Computed values

[one-shot HSE06 on r²SCAN+rVV10 orbitals and geometries] slab model of the orthorhombic Pca21 ZrO2 (001) surface (free-standing, 6 cation layers), P along [001], 1×2 supercell, 2 each of OH⁻ on the (+) polar surface and H⁺ on the (−) polar surface, Zr-site doping with 1 Ca plus 1 O vacancy per 53 Å² supercell, Ca in cation layer 1 counted from the (−) surface (remark: the same calculation in r2SCAN+rVV10 missed its lab check; includes a lasting rearrangement of the host; includes a rearrangement of a face with the dopants in the middle): E(Ca at site) − E(Ca at mid-film), negative if favorable = -0.668 eV per Ca
[r²SCAN+rVV10] freestanding anatase (I41/amd) TiO2 (101) slab with 6 cation layers, 2×1 lateral cell (39 Å²), no adsorbates, 1 substitutional Ca at Ti sites and 1 V_O, dopants in the subsurface cation layer (remark: this method missed its lab check): E(Ca at site) − E(Ca at mid-film), negative if favorable = -0.062 eV per Ca